Crystal; Symmetry; Functional; Result
monoclinic Mg5STeSe3; #8; GGA-PBEsol; "hole mass (harmonic mean over directions) 0.547 m_e; energy of mixing from Mg5SSe4 and Mg5STe4 in the Imm2 structure 6.476 meV/atom"
orthorhombic Ba3CaTe3Se; #38; HSE; "hole mass (harmonic mean over directions) 0.398 m_e; energy of mixing from Ba3CaSe4 and Ba3CaTe4 in the Cmmm structure 22.60 meV/atom"
orthorhombic MoSeTe; #58; r²SCAN; hole mass (harmonic mean over directions) 1.250 m_e
Sn2PtSe6; P-31m; r²SCAN+rVV10; "hole mass (harmonic mean over directions) 0.375 m_e; shear modulus (Hill average) 19.15 GPa; Young's modulus (Hill average) 48.14 GPa; elastic constant C11 123.8 GPa; elastic constant C12 29.58 GPa; elastic constant C13 13.28 GPa"